* rock-salt AgCl in Fm-3m: r²SCAN mean Bader charge (Ag) 0.62 e, mean Bader charge (Cl) -0.62 e
* Tl2MgCr3F12 in R-3m: r2SCAN+U mean Bader charge (Tl) 0.91 e, mean Bader charge (Mg) 1.80 e, mean Bader charge (Cr) 1.94 e, mean Bader charge (F) -0.79 e
* Ag3Au in Pmmn: r²SCAN mean Bader charge (Ag) 0.12 e, mean Bader charge (Au) -0.36 e
* ErPdGa in Pnma: r²SCAN mean Bader charge (Er) 1.61 e, mean Bader charge (Pd) -1.36 e, mean Bader charge (Ga) -0.25 e
* Ba2SnAs2 in P4/mbm: r2SCAN+rVV10 mean Bader charge (Ba) 1.23 e, mean Bader charge (Sn) -0.40 e, mean Bader charge (As) -1.03 e
* Er3Pt2Ga9 in Immm: r²SCAN mean Bader charge (Er) 1.58 e, mean Bader charge (Pt) -1.46 e, mean Bader charge (Ga) -0.20 e
* Fe2CoAlC in P4/mmm: r²SCAN mean Bader charge (Fe) 0.07 e, mean Bader charge (Co) -0.13 e, mean Bader charge (Al) 1.34 e, mean Bader charge (C) -1.35 e
* CsKNaSb in P-3m1: r2SCAN+rVV10 mean Bader charge (Cs) 0.62 e, mean Bader charge (K) 0.71 e, mean Bader charge (Na) 0.75 e, mean Bader charge (Sb) -2.09 e
* Tl9YSe6 in I4/m: r2SCAN+rVV10 mean Bader charge (Tl) 0.46 e, mean Bader charge (Y) 1.93 e, mean Bader charge (Se) -1.02 e
* Ni5Zn3 in Cmmm: r²SCAN mean Bader charge (Ni) -0.16 e, mean Bader charge (Zn) 0.26 e
* BaAlSi2 in Pnma: r²SCAN mean Bader charge (Ba) 1.23 e, mean Bader charge (Al) 1.67 e, mean Bader charge (Si) -1.45 e
* La2NiB10 in Pbam: r²SCAN mean Bader charge (La) 1.72 e, mean Bader charge (Ni) 0.02 e, mean Bader charge (B) -0.35 e
* Ca3Ni6IrB2 in R-3m: r²SCAN mean Bader charge (Ca) 1.30 e, mean Bader charge (Ni) -0.32 e, mean Bader charge (Ir) -1.37 e, mean Bader charge (B) -0.31 e
* Mn3(P2O7)2 in P1: r2SCAN+U mean Bader charge (Mn) 1.83 e, mean Bader charge (P) 3.89 e, mean Bader charge (O) -1.50 e
* HgAl2Se3 in C2/m: r2SCAN+rVV10 mean Bader charge (Hg) -0.13 e, mean Bader charge (Al) 2.19 e, mean Bader charge (Se) -1.42 e
* C12H9O3PSe in R3c: r2SCAN+rVV10 mean Bader charge (C) 0.04 e, mean Bader charge (H) 0.12 e, mean Bader charge (P) 2.30 e, mean Bader charge (O) -1.14 e, mean Bader charge (Se) -0.49 e
* Lu2FeTiO6 in P-1: r2SCAN+U mean Bader charge (Lu) 2.20 e, mean Bader charge (Fe) 1.47 e, mean Bader charge (Ti) 2.37 e, mean Bader charge (O) -1.37 e
* C7H15NO4 in P21: r2SCAN+rVV10 mean Bader charge (C) 0.46 e, mean Bader charge (H) 0.19 e, mean Bader charge (O) -1.26 e, mean Bader charge (N) -1.02 e
* Zn3Mn3O8 in C2/m: r2SCAN+U mean Bader charge (Zn) 1.35 e, mean Bader charge (Mn) 1.89 e, mean Bader charge (O) -1.22 e
* Nb3B2 in P4/mbm: r²SCAN mean Bader charge (Nb) 0.86 e, mean Bader charge (B) -1.30 e
* YRuGe2 in Immm: r²SCAN mean Bader charge (Y) 1.71 e, mean Bader charge (Ru) -0.95 e, mean Bader charge (Ge) -0.38 e
* TlCoF5 in C2/c: r2SCAN+U mean Bader charge (Tl) 1.98 e, mean Bader charge (Co) 1.59 e, mean Bader charge (F) -0.72 e
* La2Mg3Ag2 in C2/m: r²SCAN mean Bader charge (La) 1.21 e, mean Bader charge (Mg) 0.54 e, mean Bader charge (Ag) -2.01 e
* Y2PtZn5 in Cmcm: r²SCAN mean Bader charge (Y) 1.74 e, mean Bader charge (Pt) -1.77 e, mean Bader charge (Zn) -0.34 e
* AuGaGe in P6_3mc: r²SCAN mean Bader charge (Au) -0.70 e, mean Bader charge (Ga) 0.56 e, mean Bader charge (Ge) 0.14 e
* ordered Ba0.5Sr0.5In2 in P-6m2: r²SCAN mean Bader charge (Ba) 1.15 e, mean Bader charge (Sr) 1.33 e, mean Bader charge (In) -0.62 e
* Mg3MnS4 in P2/c: r²SCAN mean Bader charge (Mg) 1.71 e, mean Bader charge (Mn) 1.31 e, mean Bader charge (S) -1.61 e
* TlBa2RuO6 in C2/m: r²SCAN mean Bader charge (Tl) 1.66 e, mean Bader charge (Ba) 1.60 e, mean Bader charge (Ru) 2.11 e, mean Bader charge (O) -1.16 e
* FeIr2 in Cmcm: r²SCAN mean Bader charge (Fe) 0.74 e, mean Bader charge (Ir) -0.37 e
* CaB8O11(OH)4 in P2_1: r²SCAN mean Bader charge (Ca) 1.72 e, mean Bader charge (H) 0.65 e, mean Bader charge (B) 2.44 e, mean Bader charge (O) -1.59 e
* Ca4AgIn3 in P4/mmm: r²SCAN mean Bader charge (Ca) 1.31 e, mean Bader charge (Ag) -1.35 e, mean Bader charge (In) -1.30 e
* Sr2Au2SbP in P-6m2: r2SCAN+rVV10 mean Bader charge (Sr) 1.47 e, mean Bader charge (Au) -0.78 e, mean Bader charge (Sb) -0.46 e, mean Bader charge (P) -0.91 e